{"formula": "K2AgUCl8", "sg": "P2/m", "xc": "r²SCAN+U", "volume [Å³ per atom]": 34.0}